First-principles data

crystal, symmetry, theory, result
C14H14O3, P2_1, r2SCAN+rVV10 shifted to the HSE06 gap, refractive index at 589 nm (perpendicular to the bc plane) 1.62; refractive index at 589 nm (along b) 1.81; refractive index at 589 nm (along c) 2.09
Ba2Cu(OH)6 (barium hexahydroxocuprate(II)), P2_1/c, r2SCAN shifted to the HSE06 gap, refractive index at 589 nm (at 13° from a) 1.69; refractive index at 589 nm (along b) 1.70; refractive index at 589 nm (at 21° from c) 1.72